BEEF-vdW run on NiSe6F2 (No. 12) (remark: doubtful: it includes the strain energy of another functional's geometry) finished: ΔEf = -0.49 eV/atom
r2SCAN+D3(BJ) run on HfTaS2Se2 (No. 8) finished: ΔEf = -1.38 eV/atom
HSE06 run on Hf2Zr2NbN5 (I4mm), (110) surface, 4.5 Å film finished: E_vac − EF = 2.79 eV
HSE12 run on ordered Cd0.5Zn0.5O(110) surface (No. 36), 9.1-Å-thick slab (remark: doubtful: the cells may differ in a second way, such as a distortion that only some of them made, so their differences needn't come from the stated change) finished: calculated minimum vertical band gap = 2.251 eV